First-principles data

At the DFT (r2SCAN) level, neutral V_O (site 2 of 4) in LiNiP2O7 (No. 5) (33-atom cell) shows a mean outward shift of the defect site's first shell of neighbours of 1.134 Å and a largest shift of a host atom of 1.188 Å. According to rev-vdW-DF2, TaWS2Se2 (P-6m2) (remark: doubtful) has a density of states within about 0.4 eV of the Fermi level of 0.391 states/eV per atom.